Calculated properties

## wurtzite gallium nitride, boron-vacancy pair (B_Ga–v_Ga), most favourable atomic arrangement for each defect charge
r2SCAN meta-GGA results
remark: not checked against measurements
trap level Et − Ev (-1/-2): 1.42 eV
∂(ε(-1/-2) − E_VBM)/∂P: 4 meV/GPa
linear pressure coefficient of E_CBM − ε(-1/-2): 32 meV/GPa